DFT results

We ran r²SCAN+rVV10 on La-Ta co-doped m-HfO2 (P21/c), 3.12 cat% La and 3.12 cat% Ta (stress-free, one quasi-random Hf30LaTaO64 cell) (remark: not checked against measurements) and found that its smallest of the three pseudocubic lattice parameters is 5.106 Å, its intermediate pseudocubic lattice parameter is 5.201 Å and its length of the longest pseudocubic cell edge is 5.262 Å.